Computed values

Task: estimate the PBEsol result for hexagonal Ti6Zn2As [#189].
Answer: elastic stiffness constant C33 190.6 GPa, elastic stiffness constant C44 86.23 GPa, ν_VRH 0.274, aggregate compressional wave velocity VP 6.278 km s⁻¹, transverse sound velocity vt of the polycrystalline aggregate 3.505 km s⁻¹ and θD from elastic constants 462.6 K

Task: estimate the HSE06 result for Al6N2P3As [P3m1].
Answer: elastic stiffness constant C33 226.8 GPa, elastic stiffness constant C44 44.86 GPa, ν_VRH 0.296, Vickers hardness HV from an empirical formula 7.442 GPa, aggregate compressional wave velocity VP 7.675 km s⁻¹ and transverse sound velocity vt of the polycrystalline aggregate 4.133 km s⁻¹

Task: estimate the HSE06 result for hexagonal TaWInC [#187].
Answer: elastic stiffness constant C33 305.3 GPa, elastic stiffness constant C44 106.0 GPa, ν_VRH 0.283, aggregate compressional wave velocity VP 4.876 km s⁻¹, transverse sound velocity vt of the polycrystalline aggregate 2.683 km s⁻¹ and θD from elastic constants 360.6 K

Task: estimate the PBEsol result for trigonal CsRb3K2As2 [#156].
Answer: elastic stiffness constant C33 25.10 GPa, elastic stiffness constant C44 5.42 GPa, ν_VRH 0.289, aggregate compressional wave velocity VP 2.579 km s⁻¹, transverse sound velocity vt of the polycrystalline aggregate 1.404 km s⁻¹ and θD from elastic constants 135.9 K

Q: What does PBEsol give for trigonal PdAu2Cu9 [#164]?
A: The elastic stiffness constant C33 is 299.9 GPa, the elastic stiffness constant C44 is 57.18 GPa, the ν_VRH is 0.335, the aggregate compressional wave velocity VP is 4.708 km s⁻¹, the transverse sound velocity vt of the polycrystalline aggregate is 2.347 km s⁻¹ and the θD from elastic constants is 337.1 K.

Q: What does PBE0 give for rhombohedral Ca4N2HCl [#166]?
A: The elastic stiffness constant C33 is 92.24 GPa, the elastic stiffness constant C44 is 30.87 GPa, the ν_VRH is 0.217, the aggregate compressional wave velocity VP is 6.489 km s⁻¹, the transverse sound velocity vt of the polycrystalline aggregate is 3.900 km s⁻¹ and the θD from elastic constants is 494.3 K.

Q: What does PBEsol give for tetragonal Nb3HfCN3 [#99]?
A: The elastic stiffness constant C33 is 638.1 GPa, the elastic stiffness constant C44 is 106.8 GPa, the ν_VRH is 0.272, the aggregate compressional wave velocity VP is 7.405 km s⁻¹, the transverse sound velocity vt of the polycrystalline aggregate is 4.147 km s⁻¹ and the θD from elastic constants is 620.2 K.

Q: What does PBEsol0 give for rhombohedral Ba4N2FCl [#166]?
A: The elastic stiffness constant C33 is 80.94 GPa, the elastic stiffness constant C44 is 24.16 GPa, the ν_VRH is 0.300, the aggregate compressional wave velocity VP is 3.923 km s⁻¹, the transverse sound velocity vt of the polycrystalline aggregate is 2.096 km s⁻¹ and the θD from elastic constants is 240.5 K.

Task: estimate the PBEsol result for tetragonal K2PdCl4 [#123].
Answer: elastic stiffness constant C33 24.39 GPa, elastic stiffness constant C44 7.46 GPa, ν_VRH 0.255, aggregate compressional wave velocity VP 3.043 km s⁻¹, transverse sound velocity vt of the polycrystalline aggregate 1.746 km s⁻¹ and θD from elastic constants 188.9 K

Task: estimate the PBEsol result for HfTiNbC3 [I4mm].
Answer: elastic stiffness constant C33 605.8 GPa, elastic stiffness constant C44 183.4 GPa, polarization-averaged intraband plasma energy 5.051 eV, basal-plane Drude plasma energy ħω_p 4.931 eV, unscreened plasma frequency along c 5.284 eV and (ρλ)_avg over directions 12.70 10⁻¹⁶ Ω m²

Task: estimate the PBEsol result for TiW5Al2C4 [P3m1].
Answer: elastic stiffness constant C33 377.2 GPa, elastic stiffness constant C44 123.3 GPa, ν_VRH 0.295, aggregate compressional wave velocity VP 5.692 km s⁻¹, transverse sound velocity vt of the polycrystalline aggregate 3.070 km s⁻¹ and θD from elastic constants 442.6 K

Q: What does PBEsol give for rhombohedral Hf2W3 [#166]?
A: The elastic stiffness constant C33 is 327.1 GPa, the elastic stiffness constant C44 is 76.59 GPa, the ν_VRH is 0.343, the aggregate compressional wave velocity VP is 4.211 km s⁻¹, the transverse sound velocity vt of the polycrystalline aggregate is 2.058 km s⁻¹ and the θD from elastic constants is 266.2 K.